Calculated properties

* CuAlSTe(010) slab in Cc, no. 9, 4.0 Å thick film: N12 E_vac − E_VBM 5.21 eV
* Au₃Ag₇Zn in P3, no. 143: r²SCAN cell length a 5.757 angstrom, c lattice constant 6.888 angstrom